First-principles data

compound	case	theory	remark	shortest O-O bond distance [Å]	largest bonded O–O distance [Å]	height h above the top non-H atom of the adsorbate-free slab [Å]
α-cristobalite SiO2(101) surface with 4.9 single silanol groups per nm²	O atom (in GeH3O3; bonded to 2 O) of the adsorbed product of the step O-GeH3* + O3 → O-GeH2(OOOH)* (earlier: Ge2H6 binds at O-H and loses GeH3 as GeH4; GeH3 = germyl), coverage 0.61 × 10¹⁴ cm⁻²	r2SCAN+rVV10	the product may have lower forms	1.43	1.45	2.5